Calculated properties

formula & system & method & remark & result \\
\hline
(2×1)-reconstructed Si$_{0.5}$Ge$_{0.5}$(100) with each dimer atom capped by one Cl & reaction Cl* + Si3H8 → H* + SiH(SiH3)2Cl, 1.22 nm² cell & r²SCAN+rVV10 & one random arrangement of the alloy & bond distance of the new H-Ge bond in the final state 1.53 angstrom \\
uncovered cubic TaN(100) in a distorted form & reaction MoO2(acac)2 → C10H13MoO6* + H* (by C-H scission, on the surface's metal atoms; MoO2(acac)2 = bis(acetylacetonato)dioxomolybdenum), 1.54 nm² cell & RPBE//r²SCAN+rVV10 & r2SCAN+rVV10 missed its lab check on barriers; a structure isn't fully relaxed; crowded by its periodic images; its electronic state is in doubt; other bonds change too; the adsorbed molecule has a nearly broken bond; the ideal slab's distortion is peculiar to this cell & activation barrier from the adsorbed state 0.61 eV \\